Calculated properties

HSE06 on r²SCAN geometries gives a Ga atom (neighbours O at 1.90, 1.92, 1.97, 1.98 and 1.99 Å; nearest metal Zn at 2.80 Å; 3.74 Å from the defect) at interstitial H (charge 0; as H on metal; nearest metals Zn at 1.7 Å, Ga at 2.2 Å, Ga at 2.7 Å, In at 2.9 Å and Zn at 3.2 Å) in InGaZnO₄ quenched into the amorphous state at 3 K ps⁻¹ (remark: a learned potential made the glass; this form is never the stable one in HSE06) a net s spin on the atom (in its PAW sphere) of -0.002 electrons, a net p spin on the atom (in its PAW sphere) of -0.001 electrons and a net d spin on the atom (in its PAW sphere) of 0.001 electrons.